Simulation summary

## In2GaAl5N8 (#156), under biaxial strain of -0.8% in the (0001) plane
PET-MAD-S 1.6 (machine-learned potential) results
elastic strain energy: 1.846 meV atom⁻¹
average of the two in-plane principal stresses (tension taken as positive): -3.169 GPa

## SiO2 (#180), under biaxial strain of +1% in the (0001) plane
non-SCC DFTB (tight binding) results
elastic strain energy: 1.118 meV atom⁻¹
average of the two in-plane principal stresses (tension taken as positive): 1.379 GPa

## BiSbO4 (#65), under biaxial strain of +1.6% in the (001) plane
MACE-MPA-0 (machine-learned potential) results
elastic strain energy: 5.584 meV atom⁻¹
average of the two in-plane principal stresses (tension taken as positive): 3.739 GPa

## ε-CoSi, under biaxial strain of +2.4% in the (111) plane, other dimensions fixed
DFT-PBE results
elastic strain energy: 19.23 meV atom⁻¹
average of the two in-plane principal stresses (tension taken as positive): 11.02 GPa

## Pt3Sb (I4/mmm), +2.25% shear strain between [100] and [001]
PET-OMAD-S (machine-learned potential) results
elastic strain energy: 1.058 meV atom⁻¹
shear stress: 0.916 GPa

## VMoC (#156), under biaxial strain of -0.5% in the (11-20) plane
SevenNet-l3i5 (machine-learned potential) results
elastic strain energy: 0.614 meV atom⁻¹
average of the two in-plane principal stresses (tension taken as positive): -1.659 GPa

## Sn2PtS5Se (#156), +1% strain along [0001], no Poisson relaxation
r2SCAN+rVV10 results
remark: doubtful: it includes the strain energy of another functional's geometry
elastic strain energy: -1.846 meV atom⁻¹

## Ti4GeSi7 (#5), -1.2% strain applied along the [001] axis
PET-OMat-S (machine-learned potential) results
elastic strain energy: 2.113 meV atom⁻¹
uniaxial tensile stress (negative in compression): -4.087 GPa

## SrZrO3 (Pnma), +2.25% biaxial strain in the (001) plane
DFT-PBEsol results
elastic strain energy: 11.30 meV atom⁻¹
average of the two in-plane principal stresses (tension taken as positive): 5.835 GPa

## TiPt2NiSi4 (#6), +1.5% strain applied along the [010] axis
MACE-MPA-0 (machine-learned potential) results
elastic strain energy: 0.679 meV atom⁻¹
uniaxial tensile stress (negative in compression): 0.987 GPa

## TiWGe (#189), under biaxial strain of +1% in the (11-20) plane
MACE-MPA-0 (machine-learned potential) results
elastic strain energy: 2.694 meV atom⁻¹
average of the two in-plane principal stresses (tension taken as positive): 2.695 GPa

## MgGeSn2N4 (#5), [001]–[010] shear strain: +4.5%
MACE-MPA-0 (machine-learned potential) results
elastic strain energy: 2.714 meV atom⁻¹
shear stress: 1.285 GPa

## HfN (P63/mmc), -0.5% biaxial strain in the (0001) plane
PET-OMat-S (machine-learned potential) results
elastic strain energy: 1.005 meV atom⁻¹
average of the two in-plane principal stresses (tension taken as positive): -2.775 GPa

## Ge6Sn2Se7Te (Pm), +3% biaxial strain in the (001) plane, other dimensions held
DFT-r2SCAN results
elastic strain energy: 6.424 meV atom⁻¹
average of the two in-plane principal stresses (tension taken as positive): 1.508 GPa

## Sn4GeSi7 (#6), under biaxial strain of -3% in the (001) plane
DFT-PBEsol results
elastic strain energy: 23.75 meV atom⁻¹
average of the two in-plane principal stresses (tension taken as positive): -5.235 GPa

## Li2HfMoO6 (#146), under biaxial strain of +1.6% in the (0001) plane, other dimensions fixed
DFT-PBEsol results
elastic strain energy: 4.918 meV atom⁻¹
average of the two in-plane principal stresses (tension taken as positive): 4.623 GPa

## α-SnO (#129), under biaxial strain of -1.5% in the (001) plane
r2SCAN+rVV10 results
remark: doubtful: it includes the strain energy of another functional's geometry
elastic strain energy: -4.345 meV atom⁻¹

## Hf3ZrO8 (#115), under biaxial strain of -2% in the (100) plane
DFT-r2SCAN results
elastic strain energy: 9.564 meV atom⁻¹
average of the two in-plane principal stresses (tension taken as positive): -6.884 GPa

## B4 MgS, under biaxial strain of -1.6% in the (0001) plane
DFT-PBEsol results
elastic strain energy: 3.223 meV atom⁻¹
average of the two in-plane principal stresses (tension taken as positive): -1.452 GPa

## Ga4As3Sb (#160), under biaxial strain of -2.4% in the (0001) plane, other dimensions fixed
GFN1-xTB (tight binding) results
elastic strain energy: 13.01 meV atom⁻¹
average of the two in-plane principal stresses (tension taken as positive): -3.626 GPa

## Ni2GaAs (#26), under biaxial strain of -2% in the (001) plane
MACE-MPA-0 (machine-learned potential) results
elastic strain energy: 4.065 meV atom⁻¹
average of the two in-plane principal stresses (tension taken as positive): -2.395 GPa

## Ti5CN4 (I4/m), -0.8% biaxial strain in the (001) plane
CHGNet 0.3.0 (machine-learned potential) results
elastic strain energy: 1.524 meV atom⁻¹
average of the two in-plane principal stresses (tension taken as positive): -2.984 GPa

## Pb2TiSnO6 (#99), under biaxial strain of +2% in the (001) plane
DFT-PBEsol results
elastic strain energy: 6.531 meV atom⁻¹
average of the two in-plane principal stresses (tension taken as positive): 4.349 GPa

## MgTe3 (P-421m), -2% biaxial strain in the (001) plane
PET-MAD-S 1.6 (machine-learned potential) results
elastic strain energy: 7.978 meV atom⁻¹
average of the two in-plane principal stresses (tension taken as positive): -1.842 GPa

## MoWO6 (Amm2), -1.6% biaxial strain in the (001) plane
DFT (LDA) results
remark: doubtful: it includes the strain energy of another functional's geometry
elastic strain energy: 3.479 meV atom⁻¹

## Cd2Hg2SeTe3 (R3m), +1.5% biaxial strain in the (0001) plane
Stillinger-Weber (force field) results
elastic strain energy: 3.545 meV atom⁻¹
average of the two in-plane principal stresses (tension taken as positive): 1.154 GPa

## A15 V3Sn (Pm-3n), +1.5% biaxial strain in the (001) plane, other dimensions held
PET-OMat-S (machine-learned potential) results
elastic strain energy: 6.299 meV atom⁻¹
average of the two in-plane principal stresses (tension taken as positive): 4.242 GPa

## ZrNbN2 (#141), under biaxial strain of +1% in the (001) plane
WC results
remark: doubtful: it includes the strain energy of another functional's geometry
elastic strain energy: -1.426 meV atom⁻¹

## NbWReS6, 2D slab, uniaxial strain of -1% in the sheet plane, transverse to the shortest primitive vector
PET-MAD-S 1.6+D3(BJ) (machine-learned potential) results
elastic strain energy: 0.884 meV atom⁻¹
2D uniaxial stress σ (positive in tension): -1.021 N/m

## MoS2, 2D slab, biaxially strained in plane by +1.2%
DFT-PBE results
elastic strain energy: 4.310 meV atom⁻¹
average in-plane stress σ2D (+ tensile, − compressive): 1.906 N/m

## cubic CsPbBr3 (#221), under biaxial strain of +3% in the (111) plane
WC results
elastic strain energy: 4.359 meV atom⁻¹
average of the two in-plane principal stresses (tension taken as positive): 0.584 GPa

## NbMnCoAl (#216), under biaxial strain of -1.5% in the (001) plane, other dimensions fixed
PW91 results
elastic strain energy: 9.430 meV atom⁻¹
average of the two in-plane principal stresses (tension taken as positive): -7.682 GPa